First-principles data

O vacancy near the interface of monoclinic HfO₂(001) on amorphous SiO₂, at a depth of 6.2 Å in amorphous SiO₂ from interface 1, 2-fold coordinated by Si by TASK (remark: one site in one model; includes a wider rearrangement of the stack; not converged with the cell's size; the same calculation in HSE06 missed its lab check) => transition level above valence band of monoclinic HfO2 (+2/0) 3.71 eV